DFT results

1. Th₂C₂Se in C2/c, no. 15: DFT (r2SCAN) formation enthalpy -1.11 eV atom⁻¹
2. Sc₃PN in Pnma, no. 62, (100) surface plane: DFT (r2SCAN) workfunction 2.93 eV
3. ordered CdTe₀.₂₅Se₀.₂₅S₀.₅ in I-42m, no. 121: the study of doping limits (r²SCAN+rVV10, against HSE06's band edges) n-type doping limit (E_CBM − E_F) -0.75 eV, E_F − E_V at the p-type doping limit -0.05 eV, lesser of the p-type doping limit above E_V and the n-type doping limit below E_C -0.75 eV
4. SrMgO₂ in Pnma, no. 62: the study of doping limits (r²SCAN, against HSE06's band edges) n-type doping limit (E_CBM − E_F) -0.14 eV, E_F − E_V at the p-type doping limit 0.27 eV
5. Hg₂CdI₆ in C2/c, no. 15: hybrid DFT (HSE06) theoretical electronic band gap 2.60 eV
6. SrMg₂Bi₂ in P-3m1, no. 164: hybrid DFT (HSE06) theoretical electronic band gap 1.13 eV
7. Zr₂AlN MAX phase, (10-10) surface plane: DFT (r2SCAN) (remark: on (10−10), next to Zr) dissociation barrier of adsorbed H₂ (r2SCAN) 0.10 eV, energy of the H₂ dissociation transition state with the r2SCAN functional -0.18 eV
8. Ba2Ni5Ge4 in C2/m: DFT (r2SCAN) theoretical electronic band gap 0.00 eV
9. praseodymium oxybromide in P4/nmm, no. 129, hydrogen in an interstitial position: the study of a defect (r²SCAN+rVV10, against HSE06's band edges) defect formation energy for a midgap Fermi level, minimized over the allowed atomic chemical potentials 1.57 eV
10. MgZr2N3 in Pnma, interstitial P: DFT (r2SCAN) change in total cell magnetisation on addition of one phosphorus atom 0.00 μ_B
11. Sc₂HfN₃ in P-3m1, no. 164: DFT (r2SCAN) theoretical electronic band gap 0.00 eV
12. Pd₆Ag₃Te in P2₁/m, no. 11, nitrogen in an interstitial position: DFT (r2SCAN) E_bind (single N interstitial) -2.18 eV, lattice volume expansion due to a single nitrogen interstitial 10.4 Å^3, change in total cell magnetisation on addition of one nitrogen atom 0.00 μ_B